First-principles data

Be4CdS2Se3 (space group No. 44), +3% uniaxial deformation along [010], cell otherwise fixed | DFT (PBEsol) | ΔE vs. the undeformed cell 6.687 meV atom⁻¹ | stress along the uniaxial loading direction (positive for tension) 3.945 GPa